Task: estimate the rev-vdW-DF2 result for an isolated sheet of SnGeSeTe (uniaxial strain ε<sub>xx</sub> = -1.6%, x ∥ shortest lattice vector).
Answer: E<sub>strained</sub> − E<sub>unstrained</sub> 0.556 meV/atom and uniaxial stress as force per unit width (positive for tension) -0.595 N/m

Task: estimate the PBEsol result for bcc vanadium (+1% (110) biaxial strain).
Answer: near-Fermi-level density of states (DOS, window half-width ≈ 0.2 eV) 1.719 states/eV per atom, Fermi velocity averaged over the Fermi surface 4.045 10⁵ m/s, E<sub>strained</sub> − E<sub>unstrained</sub> 1.276 meV/atom and mean in-plane stress σ<sub>∥</sub> (positive = tensile) 1.723 GPa

Task: estimate the r2SCAN result for Zn<sub>3</sub>TlPAs<sub>2</sub> (space group P-6m2) (+0.5% (0001) biaxial strain).
Answer: volume per atom 21.8 Å³/atom

Q: What does HSE06@PBE give for Cd<sub>3</sub>S<sub>2</sub>Se (space group C2)?
A: The calculated minimum direct band gap is 1.329 eV.